DFT results

tetragonal As₂CuGa₃Te₂ in P4̄m2, biaxially strained by +1% in the (110) plane | GAM | wavenumber of the lowest-lying optical phonon at the Brillouin zone centre (negative if imaginary): 44.18 cm-1
NbF4 in I4/mmm | vdW-DF-cx | N(E) within ~0.2 eV of EF: 0.696 states/eV per atom
BaSnTeO6 in P-6c2 | vdW-DF2 | effective mass of electrons: 0.46 m_e
Ag2InAlSe4 in I-4 | PET-OMAD-S+D3(BJ) (machine-learned potential) (remark: without LO-TO splitting) | highest-frequency Γ mode without LO–TO splitting: 354 cm-1
Ag2Cu2TiS4 in I-42m | MACE-MPA-0 (machine-learned potential) | shear modulus (VRH average): 19.15 GPa | VRH-averaged elastic modulus E: 51.38 GPa | C11: 88.05 GPa | C12: 34.94 GPa | C13: 41.39 GPa | C33: 75.63 GPa
hexagonal Ba₂SiSnZn₂ in P6̄m2 | r2SCAN (remark: doubtful) | room-temperature resistivity: 59.8 micro-ohm cm
orthorhombic Rb₂S₂Te in Cmc2₁ | HSE06 | mean atomic volume: 33.6 Å³/atom
triclinic Rb₃Se₆Si₂Tl in P1 | HSE06 (remark: doubtful: it includes the strain energy of another functional's geometry) | E_mix (ref. Tl₂SiSe₃ and Rb₂SiSe₃, both P1̄): -6.928 meV per atom
tetragonal Al₂Fe₃Ga in P4/mmm, biaxially strained by -3.6% in the (001) plane | PBEsol | calculated VBM–CBM gap: 0.00 eV
Heusler InMgNi₂ | r2SCAN | density ρ: 7.440 g/cc | nearest-neighbor distance averaged over all atoms: 2.649 Å | lattice parameter a: 6.118 Å | average distance from the Mg site to its 8 nearest neighbors: 2.649 Å; vs experimental value: a = 6.167 Å (Cu2MnAl type)
In2AlGa3As4P2 in Cm | HSE06 | density ρ: 4.801 g/cc | nearest-neighbor distance averaged over all atoms: 2.468 Å | lattice parameter a: 21.21 Å | cell length b: 4.066 Å | unit-cell edge length c: 7.034 Å | lattice parameter β (conventional cell): 109.3 deg
tetragonal LaN₂Rh₂Sr in P4̄m2 | PET-OMat-S (machine-learned potential) | C44: 30.37 GPa | VRH Poisson's ratio: 0.316 | vL (polycrystal): 4.846 km s⁻¹ | transverse elastic wave velocity in the polycrystal: 2.514 km s⁻¹ | elastic Debye temperature θD: 317.1 K
orthorhombic Ge₂SnV in Pmc2₁ | HSE06 | mean atomic volume: 20.1 Å³/atom
Al5P3Sb2 in R3m | r2SCAN | calculated minimum direct energy gap: 0.893 eV
tetragonal BiHf₂Nb in P4/mmm | PET-OMat-S (machine-learned potential) | C44: 51.38 GPa | VRH Poisson's ratio: 0.309 | vL (polycrystal): 3.782 km s⁻¹ | transverse elastic wave velocity in the polycrystal: 1.987 km s⁻¹ | elastic Debye temperature θD: 236.9 K
hexagonal Co₃Si in P6₃/mmc, biaxially strained by +2% in the (101̄0) plane | HISS | mean atomic volume: 10.0 Å³/atom